Compound; Theory; E − E_start [eV]
MoS2: monolayer MoS2 with 4 O added, structure 34ced9; r2SCAN; -0.62
BN: monolayer hexagonal BN with 2 C and 1 Si added, and 1 B and 1 N removed, structure abffad; PBEsol; -2.74
Si: the Si(001) surface with 1 Ge, 1 O, 1 Si and 3 H added, structure 4da60a; PBEsol; -3.64
HfO2: monoclinic HfO2 with 1 Si and 2 H added, and 1 Hf and 1 O removed, in charge state −2, structure c757c1; PBEsol; -1.32
GaN: the GaN(10−10) surface with 4 Mg added and 3 Ga removed, structure ca9578; PBEsol; 0.87
SiO2: α-quartz with 1 N and 2 H added, and 1 O removed, structure 297c20; PBEsol; -0.83
model 571012 of the copper (111) surface with an extra 1 Cl, 2 Cu and 1 S; PBEsol; -0.91
InP: the InP(110) surface with 2 O and 2 H added, and 3 In removed, structure 6429f4; PBEsol; 0.10
ZrO2: monoclinic ZrO2 with 1 H added, in charge state +1, structure b52e6f; PBEsol; -0.54
AlN: AlN with 5 N added, in charge state +2, structure 628b85; r2SCAN; -0.16
MgO: MgO with 1 B, 1 O and 2 H added, and 2 Mg removed, in charge state −1, structure f7046f; PBEsol; 0.43
SiC: 4H-SiC with 2 N added and 3 C removed, in charge state +2, structure ce7b28; PBEsol; 0.10